| compound | space group | case | method | remark | result |
|---|---|---|---|---|---|
| rhombohedral GaInZnO₄ | R3m | B on the In site, ordered structure, neutral defect, B relaxed off-site, resembling an interstitial–vacancy pair, defect concentration 1×10²⁰ cm⁻³, directionally averaged | PBEsol (partly with r²SCAN force constants) + T-matrix and Boltzmann transport | the same calculation in r2SCAN missed its lab check; the real, disordered material conducts heat much less well; probably a little high, from the phonon mesh | relative reduction in κ_ph (300 K) 31 %; Δ(1/κ) at 300 K 19 m K/kW |
| Ti at the Σ5 (310)[001] symmetric tilt grain boundary in bcc Mo | - | one solute atom per 0.78 nm² | RPBE | the same calculation in r2SCAN missed its lab check | E_seg at the most favorable segregation site, relative to a substitutional site in bulk Mo (negative if bound) 0.12 eV |
| amorphous SiO2 with 4.1 OH per nm² | - | C atom (in C6H16NSi; bonded to 3 H and C; one of 2 alike) of the adsorbed product of the step O-H* + SiMe3(NEt2) → O-SiMe2(NEt2)* + CH4, coverage 0.69 per nm² | HSE06 ΔSCF on r²SCAN+rVV10 geometries | its lab check passed, but had no case like this; one small patch, and a learned potential made the glass; the surface is metastable, as it has a lower form; the product may have lower forms | C 1s core-level binding energy (CLBE, from the surface's pre-adsorption vacuum level, aligned to one measured peak) 290.06 eV |
| the aqueous cleavage of the Si-O bond of Si(OSiH3)(OH)2-OSiH3 (a cluster model of SiO2) by two HF | - | 3 further explicit waters, etchant at 1 mol/L, its parts already together, associative path | ωB97M-V/SMD//B3LYP-D4 | this method missed its lab check; the change with temperature is unreliable | largest free energy barrier at 80 °C measured from the reactants or any preceding minimum 72.8 kJ mol⁻¹; log10 of the Eyring rate constant per bond (s⁻¹) at 80 °C and 1 M preassociated etchant 2.1 |
| amorphous In-Ga-Zn-O (In:Ga:Zn = 3:1:1) | - | O atom (bonded to 1 In, 1 Ga and 2 Zn; 2.85 Å from the defect) at interstitial H (charge +1; as a hydroxyl; nearest metals Ga at 2.4 Å, Zn at 2.7 Å, Zn at 2.8 Å, Zn at 2.9 Å and Ga at 3.0 Å) | r²SCAN | not checked against measurements; a learned potential made the glass; without the cell's charged background, about 0.2 eV higher per unit of positive charge; with the core hole its sign may differ | O 1s BE shift (initial state only) vs. mean O BE of the defect-free film 0.66 eV; initial-state contribution to the O 1s binding energy shift, referenced to the same atom with no defect present -0.16 eV |
| tetragonal (P42/nmc) Hf0.5Zr0.5O2 with V on 12.5% of the cation sites and N on 6.25% of the anion sites | - | stress-free, one quasi-random Hf14Zr14V4O60N4 cell | PBEsol | the same calculation in r2SCAN+rVV10 missed its lab check; the tetragonal cell is distorted, and is tetragonal only on average | average clamped static dielectric constant 38.8; lowest principal static dielectric constant at constant strain 22.0; middle eigenvalue of the static dielectric tensor at fixed strain 43.1; largest principal static dielectric constant at fixed strain 51.2 |
| an isolated pair of neutral Be and As atoms | - | lowest electronic state found, relative to the separate atoms | scalar-relativistic ωB97M-V | not checked against measurements | interatomic potential energy U(r) at r = 0.1 Å 9245.6 eV; interatomic potential energy U(r) at r = 0.125 Å 6418.3 eV; interatomic potential energy U(r) at r = 0.15 Å 4646.2 eV; interatomic potential energy U(r) at r = 0.2 Å 2641.6 eV; interatomic potential energy U(r) at r = 0.25 Å 1639.0 eV; interatomic potential energy U(r) at r = 0.3 Å 1094.8 eV |
| Ni(PF₃)₂ adsorbed on Ni-terminated δ-Ni₂Si(100) (axes b < a < c) | - | - | rev-vdW-DF2 | some starts fell apart, so it may be short-lived | adsorbate net charge from Bader charge analysis -0.26 e; adsorption-induced work function change at a coverage of one adsorbate per 1.05 nm² 0.36 eV; highest-frequency harmonic mode of the adsorbate 843 cm⁻¹ |
| HfCp2Cl2 adsorbed on amorphous HfO2 with 6.7 OH per nm² | - | adsorbed without dissociation, 0.84/nm² | r²SCAN+rVV10 | one small patch, and a learned potential made the glass | E_def(surface) 0.09 eV; adsorbate strain energy (distortion/interaction analysis) 0.03 eV; interaction term of the adsorption energy, with adsorbate and surface in their deformed geometries -1.44 eV; nonlocal correlation contribution to the adsorption energy (dispersion) -0.72 eV |
| GaMe3 adsorbed on hydroxylated wurtzite ZnO(10-10), with 3.0 terminal OH, 3.0 bridging OH and 3.0 H2O per nm² | - | adsorbed without dissociation, 0.75/nm² | RPBE-D3//r²SCAN+rVV10 | not checked against measurements; a bond of the surface opens | E_ads (negative for stable adsorption) -0.93 eV |
| splitting of the Si–Si bond of the SiGe model cluster Si(GeH₃)(SiH₃)(OH)-SiH₃ in water with OH⁻ as the etching species | - | 3 additional explicit H₂O, etchant at 1 mol L⁻¹, associative reaction path | ωB97M-V/SMD//B3LYP-D4 | this method missed its lab check | largest free energy barrier at 25 °C measured from the reactants or any preceding minimum 54.1 kJ mol⁻¹; per-bond log10 TST rate (rate in s⁻¹) for 1 M etchant at T = 25 °C 3.3; log k_2 (Eyring, per bond, k_2 in M⁻¹ s⁻¹, 25 °C, infinite dilution) 5.8 |
| Ru(0001) with adsorbed cyclo-C(CH₂)CHCHCHCH | - | - | r²SCAN+rVV10//rev-vdW-DF2 | the same calculation in rev-vdW-DF2 missed its lab check | adsorption energy (negative values indicate binding) -4.25 eV; E_f (vs. CH₄(g), H₂(g)) 4.59 eV |